Simulation summary

A bismuth-on-tin substitution (site 2 of 2) in ordered Sn0.75Ge0.25O2 (#71) (1 in 6) was studied in r2SCAN+rVV10 (remark: doubtful), where its total spin moment ms of the cell equals 0.111 μ_B and its largest on-site spin moment equals 0.019 μ_B. K substituting for Ba in cubic BaF2 (Fm-3m) (1 in 8) was studied in PBE, where its total spin moment ms of the cell equals 1 μ_B and its largest on-site spin moment equals 0.097 μ_B. Neutral copper in an interstitial position in wurtzite BP (36-atom cell) was studied in PBE (remark: doubtful), where its total spin moment ms of the cell equals 0.175 μ_B and its largest on-site spin moment equals 0.019 μ_B. A selenium-on-chlorine substitution in Cl1 O1 Y1 (#129) (under -1.5% of biaxial strain in the (001) plane, 1 in 8) was studied in LDA, where its total spin moment ms of the cell equals 1 μ_B and its largest on-site spin moment equals 0.688 μ_B. Within LDA, a neutral Ga vacancy (site 2 of 2) in GaAl2N3 (Cm) (24-atom cell) is found to have a total spin moment ms of the cell of 2.99 μ_B and a largest on-site spin moment of 0.629 μ_B. Within optB88-vdW, a neutral missing sulfur atom in B1 PbS (32-atom cell) (remark: doubtful: the moment doesn't fit the electron count, so bands are partly filled on this k-mesh) is found to have a total spin moment ms of the cell of 0.563 μ_B and a largest on-site spin moment of 0.024 μ_B. A neutral missing hafnium atom in ordered Hf0.5Zr0.5O2 (#88) (24-atom cell) was studied in PBE, where its total spin moment ms of the cell equals 4 μ_B and its largest on-site spin moment equals 0.808 μ_B. Neutral lithium in an interstitial position in ordered Hf0.75Zr0.25O2 (#121) (24-atom cell) was studied in optB88-vdW, where its total spin moment ms of the cell equals 0.999 μ_B and its largest on-site spin moment equals 0.192 μ_B. A neutral aluminum-on-arsenic antisite (site 3 of 7) in Al3 As7 Ga4 (#8) (42-atom cell) was studied in PBEsol+D3(BJ) (remark: doubtful), where its total spin moment ms of the cell equals 0.433 μ_B and its largest on-site spin moment equals 0.028 μ_B. A neutral missing silicon atom (site 1 of 3) in Lu2 Nb1 O16 Si4 Ta1 (#115) (24-atom cell) was studied in PBE, where its total spin moment ms of the cell equals 2 μ_B. Zn substituting for Ga in α-Ga2O3 (R-3c) (1 in 16) was studied in PBE, where its total spin moment ms of the cell equals 1 μ_B and its largest on-site spin moment equals 0.101 μ_B. Within vdW-DF-C09, a neutral missing cadmium atom in Cd1 O6 Zn5 (#156) (48-atom cell) (remark: doubtful: the moment doesn't fit the electron count, so bands are partly filled on this k-mesh) is found to have a total spin moment ms of the cell of 1.635 μ_B and a largest on-site spin moment of 0.478 μ_B.